| formula | space group | case | method | remark | electron work function [eV] |
|---|---|---|---|---|---|
| PtSn4-type Sn4Ir (010) surface | - | 5.7 Å slab | vdW-DF-cx | - | 4.09 |
| Zr4Mg5 (110) surface | I4/mmm, No. 139 | 13.9 Å slab | HSE06 hybrid DFT | - | 3.77 |
| Al3Ag4 (100) surface | Immm, No. 71 | 6.1 Å slab | HSE03 | - | 4.11 |
| Sr6Sb3O2 (101) surface | I4/mmm, No. 139 | 4.9 Å slab | HISS | - | 3.19 |
| GaNb4Ge (101) surface | P4/mcc, No. 124 | 4.0 Å slab | vdW-DF2 | - | 4.51 |
| Sn2AuSb (11-20) surface | R3m, No. 160 | 6.2 Å slab | DFT (PBEsol) | - | 4.27 |
| Al3AgTi2 (11-20) surface | P3m1, No. 156 | 8.7 Å slab | HSE06 hybrid DFT | - | 3.74 |
| 1T-TaTe2 | P-3m1, No. 164 | two-dimensional crystal, 4-layer stack | HSE06+D3(BJ) | - | 4.51 |
| ReOF2 | C2/m, No. 12 | two-dimensional crystal, 2-layer stack | DFT-LDA | doubtful | 7.37 |
| NpB12 (001) surface | Fm-3m, No. 225 | 11.1 Å slab | r2SCAN meta-GGA | - | 5.04 |
| CoRuMgGe (110) surface | F-43m, No. 216 | 18.8 Å slab | HSE06 hybrid DFT | - | 4.13 |
| IrTiSc | - | (001) surface slab, with a thickness of about 8 Å, orientation given in the ordered crystal's own axes | EV93 | - | 2.85 |
| SrAu2Sn2 | P21/m | (010) surface, 4.6 Å film | r2SCAN meta-GGA | - | 3.52 |
| Mo3W2Se10 | - | tantalum atom occupying a molybdenum lattice site (Ta_Mo) (site 3 of 3) in a sheet, 16.7% Ta-doped | r2SCAN meta-GGA | - | 5.49 |
| SnZnIrSr (11-20) surface | R3m, No. 160 | 8.8 Å slab | r2SCAN+SOC | - | 3.77 |
| ZnCu2Au | - | (100) surface slab, thickness ~8 Å, Ag replacing the outermost Au atoms | SG4 | - | 4.33 |